Calculated properties

1. EuCuSb in P6_3/mmc, neutral antisite Sb on the Cu sublattice (Sb_Cu), cell size N_atoms = 24: DFT-HSE06 (remark: doubtful) near-Fermi-level density of states (DOS, window half-width ≈ 0.4 eV) 0.152 states/eV per atom
2. Ta2Co in I4/mcm, Co-site Ir (Ir_Co), sublattice concentration 1/8: AM05 near-Fermi-level density of states (DOS, window half-width ≈ 0.4 eV) 0.922 states/eV per atom
3. Nb3W3Mo2 in Immm: DFT-PBEsol near-Fermi-level density of states (DOS, window half-width ≈ 0.4 eV) 0.508 states/eV per atom
4. A15 Nb3Au: DFT-r2SCAN (remark: doubtful: the average over energy may be far from the value at the Fermi level itself, and can even change the other way) near-Fermi-level density of states (DOS, window half-width ≈ 0.4 eV) 1.141 states/eV per atom
5. HfTi3N in Pmn2_1, neutral N vacancy defect (Vac_N), cell size N_atoms = 30: r2SCAN+SOC near-Fermi-level density of states (DOS, window half-width ≈ 0.4 eV) 0.799 states/eV per atom
6. SrIr2Zn in R-3m, neutral Sr interstitial, 32-atom cell: DFT-PBEsol near-Fermi-level density of states (DOS, window half-width ≈ 0.4 eV) 0.695 states/eV per atom
7. ZrWN in P4/nmm: DFT-PBEsol near-Fermi-level density of states (DOS, window half-width ≈ 0.4 eV) 0.855 states/eV per atom
8. MgInAl in I4mm: DFT-HSE06 near-Fermi-level density of states (DOS, window half-width ≈ 0.4 eV) 0.395 states/eV per atom